Computed values

V_Cu^× in Be4CdCu (F-43m, No. 216) (24-atom cell) was studied in PBE+D3(BJ) (remark: doubtful), where its electronic density of states near the Fermi level (within about 0.4 eV) equals 0.142 states/eV per atom.
Mg2CdCuZn4O8 (Pm) was studied in DFT-LDA (remark: doubtful), where its electronic density of states near the Fermi level (within about 0.4 eV) equals 0.208 states/eV per atom and its degree of spin polarisation around E_F equals -50.28 %.
Within DFT (PBEsol), Sr_Ba in BaSn5 (P6/mmm, No. 191) (16.7% Sr) (remark: doubtful) is found to have an electronic density of states near the Fermi level (within about 0.4 eV) of 0.467 states/eV per atom.
Au7CsRb3Sn2 (R3m, No. 160) was studied in PBE+D3(BJ), where its electronic density of states near the Fermi level (within about 0.4 eV) equals 0.253 states/eV per atom.